Simulation summary

## surface step Mo(CH2CHCH2)4* + O* → Mo(CH2CHCH2)3(CH2CHCH)* + OH* on an Mo(110) slab carrying 9.1 preadsorbed O atoms per nm², 1.75 nm² cell
optB88-vdW//rev-vdW-DF2 results
remark: the same calculation in rev-vdW-DF2 missed its lab check on clean surfaces' barriers
E_act vs. separately adsorbed reactants: 1.62 eV

## reaction Al(N(CH3)2)3* + ZrI4* → Al(N(CH3)2)3I* + ZrI3* on Al-terminated D023-ZrAl3(110)
r2SCAN+rVV10//rev-vdW-DF2 results
remark: the same calculation in rev-vdW-DF2 missed its lab check; a lower path, on which other bonds change too, may exist
E_act vs. separately adsorbed reactants: 1.67 eV

## the reaction Ir(EtCp)(cod)* + O* → Ir(cyclo[CCH2CH2CHCHCH2CH2CH])(EtCp)* + OH* on Ir(100), cod: 1,5-cyclooctadiene
RPBE//rev-vdW-DF2 results
remark: a lower minimum lies just before the saddle
E_act vs. separately adsorbed reactants: 1.81 eV